| Crystal | Space group | System | Method | Remark | Result |
|---|---|---|---|---|---|
| RbKSr2Sb2 | P4mm | - | DD-r²SCANH+SOC | - | calculated band gap 2.3 eV |
| KNaSn₂Bi₂ | P4mm | - | HSE06 | - | formation energy -0.1 eV/atom |
| LaCu₄Ga | Cmmm | - | r²SCAN | - | volume 16 Å³/atom |
| InSn | P4/mmm | - | PBEsol | without LO-TO splitting | highest zone-center phonon frequency 97 cm-1 |
| Hf₂TaNbN₄ | P3m1 | - | PBEsol | - | lowest optical phonon at the zone centre (negative if imaginary) 83.11 cm⁻¹; resistivity from phonons at 300 K (in the basal plane) 69.69 μΩ cm; resistivity from phonons at 300 K (along c) 42.08 μΩ cm; electron-phonon coupling constant λ 0.548; electrons' mean free path at 300 K 3.881 nm |
| BaAgO₂ | Cmmm | - | r²SCAN+rVV10 | - | calculated band gap 0.0 eV |
| Sc₂MnAgC | P4/mmm | +0.5% [001] uniaxial strain | r²SCAN | - | net magnetic moment 0.0 μB/atom |
| Ba₃La₄O₉ | R32 | - | r²SCAN | - | volume 20 Å³/atom |
| Sr2BaIn | P4mm | - | AM05 | doubtful: it relaxed to a cell whose proportions differ from the given one's by over 8% | formation energy -0.3 eV/atom |
| Sr₂NiAu₃Zn₄ | Amm2 | - | MACE-MPA-0 (machine-learned potential) | - | bulk modulus 60 GPa |
| Zn₆S₅Te | Cm | -1% [010] uniaxial strain | HSE06 | - | volume 21 Å³/atom |
| SrLaO₄ | Cm | - | HSE06 | doubtful: a missing or small moment may come from starting with too little spin, or none | density of states within about 0.2 eV of the Fermi level 0.447 states/eV per atom |
| BaZnSi | P6̄m2 | - | PBEsol | - | resistivity times mean free path, ρλ (mean over directions) 55.16 10⁻¹⁶ Ω m²; resistivity times mean free path, ρλ (in the basal plane) 47.63 10⁻¹⁶ Ω m²; resistivity times mean free path, ρλ (along c) 80.63 10⁻¹⁶ Ω m²; Poisson's ratio (Hill average) 0.228; longitudinal speed of sound in a polycrystal 4.327 km/s; transverse speed of sound in a polycrystal 2.569 km/s |
| YHf₂B₆ | P6/mmm | - | r²SCAN | - | formation energy -0.9 eV/atom |
| Na₂Ag₃F₄Br | Cm | - | r²SCAN | - | formation energy -1.7 eV/atom |
| Ca₅Se₄Te | I4/m | - | PBEsol | - | formation energy -2.0 eV/atom |
| Sc₃ZnAl₃Ge₂ | P6̄2m | - | AM05 | - | volume 17 Å³/atom |
| SrHfCu4Al2 | P-6m2 | - | SOGGA11 | - | density of states within about 0.2 eV of the Fermi level 0.571 states/eV per atom |
| Mg3BeTe4 | P-43m | - | BLYP | without LO-TO splitting | highest zone-center phonon frequency 354 cm-1 |
| Pt₃Au₆ZnHg₂ | Cmm2 | +2% (100) biaxial strain | PBEsol | - | density of states within about 0.4 eV of the Fermi level 0.327 states/eV per atom; energy relative to the unstrained cell 4.031 meV/atom; mean in-plane stress, positive in tension 1.736 GPa |
| Zr2CO | R-3m | - | HSE06 | - | formation energy -1.9 eV/atom |
| L10 manganese aluminum | - | +1% [100] uniaxial strain | HSE06 | - | net magnetic moment 1.8 μB/atom |
| CsB3S5 | P1 | - | MACE-MPA-0 (machine-learned potential) | - | shear modulus (Hill average) 11.14 GPa; Young's modulus (Hill average) 28.78 GPa; Poisson's ratio (Hill average) 0.292; longitudinal speed of sound in a polycrystal 3.928 km/s; transverse speed of sound in a polycrystal 2.128 km/s; elastic Debye temperature 243.7 K |
| Fe₉Ge | C2/m | under 20 GPa pressure | HISS | - | net magnetic moment 2.4 μB/atom |